First-principles data

With DFT (LDA), we obtain for hexagonal Sc2GaP3 in No. 187 a volume of 17.5 Å³/atom.
With SevenNet-l3i5 (machine-learned potential), we obtain for rhombohedral HfZr4O10 in No. 166 a volume of 11.3 Å³/atom.